{"compound": "Nb5 O12 Ta1 Zr2", "space_group": "No. 1", "method": "r²SCAN", "mean distance from Ta to its 5 nearest neighbours [Å]": 2.117}
{"compound": "Li1 O8 Ta3", "space_group": "No. 8", "method": "r²SCAN", "mean distance from Ta to its 5 nearest neighbours [Å]": 1.961}
{"compound": "Nb1 O12 Ta5 Zr2", "space_group": "No. 1", "method": "r²SCAN", "mean distance from Ta to its 5 nearest neighbours [Å]": 2.134}